First-principles data

At the LAK level, IrMn [#123] (+3% uniaxial deformation along [110]) shows a calculated band gap of 0.00 eV. According to TPSS, Sr₂TiNbO₆ [#123] has a calculated band gap of 0.00 eV.